Simulation summary

## TiCl4 adsorbed on bare GaN(10-10), coverage 1.01 per nm², intact
r2SCAN+rVV10 results
remark: partly dissociated, with a bond stretched by over 18%
d_min(Cl_ads-Ga_surf): 2.29 Å
d_min(Ti_ads-N_surf): 1.95 Å
largest adsorption-induced change in Ti-Cl bond length: 0.449 Å

## atomic Cl adsorbed on bare β-Ga2O3(010), coverage 0.73 per nm²
r2SCAN+rVV10 results
remark: the gap nearly closes, so it's sensitive to the cell and method; the surface is metastable, as it has a lower form
d_min(Cl_ads-Ga_surf): 2.34 Å